With HSE06 ΔSCF on r2SCAN+rVV10 geometries, we obtain for a surface O atom (bonded to H and Si, and to In of the adsorbate; 0.1 Å above the adsorbate-free surface's top heavy atom) beside the adsorbed product of the step In-O-H* + Hf(NMe2)4 → In-O-Hf(NMe2)3* + HNMe2 (earlier: InMe3 binds at O-H and loses Me as CH4, then H2O replaces the grafted group's Me with OH, releasing CH4 (twice)) on (101)-oriented α-cristobalite SiO2 with a single-silanol surface concentration of 4.9 × 10¹⁴ cm⁻² (adsorption density 0.61 nm⁻²) (remark: its lab check passed, but had no case like this; the product may have lower forms) an O 1s binding energy (referenced to the vacuum level of the adsorbate-free surface, calibrated to one measured line) of 539.14 eV and an O 1s binding energy shift relative to the substrate peak of 1.19 eV.
Calculations on an O atom (in C12H27HfO3; bonded to C and Hf; accepting an H bond from O; O-C 1.42 Å, O-Hf 2.00 Å; one of 2 alike) of the adsorbed product of the step O-H* + Hf(OtBu)4 → O-Hf(OtBu)3* + tBuOH on surface-hydroxylated (0001) α-Al2O3 (areal density of bridging OH = 15.3 nm⁻²) (adsorption density 0.73 nm⁻²) with PBEsol ΔSCF on r2SCAN+rVV10 geometries (remark: its lab check passed, but had no case like this; the product may have lower forms) yield an O 1s binding energy (referenced to the vacuum level of the adsorbate-free surface, calibrated to one measured line) of 534.91 eV and an O 1s binding energy shift relative to the substrate peak of 0.57 eV.
Calculations on a surface O atom (bonded to 2 Hf, and to Hf of the adsorbate; 0.6 Å below the adsorbate-free surface's top heavy atom) beside intact adsorbed HfI4 on hydroxylated monoclinic HfO2(-111), with 2.3 terminal OH and 2.3 bridging OH per nm² (coverage 0.76 per nm²) with PBEsol ΔSCF on r2SCAN+rVV10 geometries (remark: its lab check passed, but had no case like this; at best metastable, as a reacted form is lower; a bond of the surface opens) yield an O 1s binding energy (referenced to the vacuum level of the adsorbate-free surface, calibrated to one measured line) of 535.94 eV and an O 1s binding energy shift relative to the substrate peak of 0.59 eV.